When the Mg-C pair (Mg_Al–C_N) in w-aluminium nitride (charge +1, spin 1/2, about C1 symmetry, nucleus: Al with 4 N at 1.87 to 1.96 Å, 2.91 Å from the atom with the most spin) is calculated with r2SCAN on HSE06 geometries (remark: this charge is never the stable one; the isotropic part lacks core polarization), the isotropic ²⁷Al hyperfine coupling a is 41.1 MHz and the axial ²⁷Al hyperfine coupling b (A∥ = a + 2b) is 3.80 MHz.
When Zn on Al's site next to Zr on Al's site in α-Al2O3 (R-3c) (charge -1, spin 1/2, about C1 symmetry, nucleus: Al with 6 O at 1.78 to 2.01 Å, 3.64 Å from the atom with the most spin) is calculated with DD-PBE0 on HSE06 geometries (remark: the isotropic part lacks core polarization), the isotropic ²⁷Al hyperfine coupling a is 23.4 MHz and the axial ²⁷Al hyperfine coupling b (A∥ = a + 2b) is 1.20 MHz.